Formula & Space group & System & Method & Remark & Result \\
\hline
CaLaAuCu & P3m1, no. 156 & - & r2SCAN+SOC & - & V/N 26.5 Å^3/atom \\
Sn$_2$TiTe$_6$ & R-3, no. 148 & - & HSE06 & - & calculated band-gap energy 0.00 eV \\
CdPb$_2$S$_3$ & Immm, no. 71 & +1.6% (001) biaxial strain, out-of-plane dimension fixed & r²SCAN & - & ⟨d$_{NN}$⟩ 2.825 Å; minimum first-shell coordination distance d$_{min}$ of S 2.750 Å; distance from sulfur to the furthest atom in its first coordination sphere 3.085 Å \\
CuPd$_2$Sn & Fm-3m, no. 225 & - & r2SCAN-L & - & mean density of states in a window of roughly ±0.2 eV centred on E$_F$ 0.393 states/eV per atom; Fermi velocity averaged over the Fermi surface 9.006 10⁵ m/s \\
ordered In$_{0.4}$Ga$_{0.6}$As$_{0.4}$Sb$_{0.6}$ & R3m, no. 160 & - & r2SCAN+rVV10 & - & V/N 28.4 Å^3/atom \\
Ga4PAs3 & Amm2 & on the lattice of In4PAs3 & r²SCAN & - & ⟨d$_{NN}$⟩ 2.595 Å; ⟨d$_{NN}$⟩ (Ga site, 4-fold coordination) 2.623 Å \\
BeZnSi$_2$Sb$_3$P & P1, no. 1 & - & PBEsol & - & electron effective mass m* 0.42 mₑ \\
InAl$_5$As$_6$ & P3m1, no. 156 & - & PBEsol & - & calculated band-gap energy 1.04 eV \\
BaRh$_2$As$_2$ & I4/mmm, no. 139 & at the lattice parameters of BaRh$_2$P$_2$ & SevenNet-l3i5 (machine-learned potential) & - & lowest optical phonon frequency at Γ (imaginary shown as negative) 88.48 1/cm \\
Mg2TaN3 & C2/c & - & r²SCAN & without LO-TO splitting & maximum zone-center phonon frequency (no LO-TO splitting) 813 1/cm \\
Ni$_2$CuSn & I4/mmm, no. 139 & +2% (001) biaxial strain & PBEsol & without LO-TO splitting & maximum zone-center phonon frequency (no LO-TO splitting) 246 1/cm \\
Cs$_3$TaS$_2$Se$_2$ & Fmm2, no. 42 & - & r²SCAN & - & ΔE$_f$ -1.45 eV atom⁻¹ \\
β1-Cu$_3$Al & - & -1% (111) biaxial strain & HSE06 & - & V/N 12.3 Å^3/atom \\
RbZnP & P6$_3$/mmc, no. 194 & - & MACE-MPA-0 (machine-learned potential) & without LO-TO splitting & maximum zone-center phonon frequency (no LO-TO splitting) 267 1/cm \\
TiIrAgCu & F-43m, no. 216 & - & optB86b-vdW & - & V/N 14.6 Å^3/atom \\
Cs$_2$Li$_2$HfSe$_4$ & C222, no. 21 & - & vdW-DF2 & - & calculated band-gap energy 2.61 eV \\
GeSi3 & R-3 & +1% biaxial strain in the (0001) plane & PET-OMAD-S (machine-learned potential) & - & E(ε) − E(0) 1.790 meV atom⁻¹; mean biaxial stress (tension positive) 1.454 GPa \\
Sr2YAgS4 & P2/m & - & r²SCAN & - & electron effective mass m* 0.50 mₑ \\
LaGeNO$_2$ & Imma, no. 74 & - & MACE-MPA-0 (machine-learned potential) & without LO-TO splitting & maximum zone-center phonon frequency (no LO-TO splitting) 708 1/cm \\
Gd$_3$As$_2$Bi & P-3m1, no. 164 & - & HSE06 & - & lowest optical phonon frequency at Γ (imaginary shown as negative) 72.12 1/cm \\
PbAg$_2$Se$_2$ & P-3m1, no. 164 & - & PBEsol & - & ΔE$_f$ -0.22 eV atom⁻¹ \\
MoSiGe & P3$_2$12, no. 153 & under 3 GPa pressure & r²SCAN & - & V/N 13.9 Å^3/atom \\
CdPbSeTe & P3m1, no. 156 & under 1.5 GPa pressure & LDA & - & V/N 30.2 Å^3/atom \\
InAl2P2Sb & P3m1 & - & PET-MAD-S 1.6 (machine-learned potential) & - & ΔE$_f$ -0.40 eV atom⁻¹ \\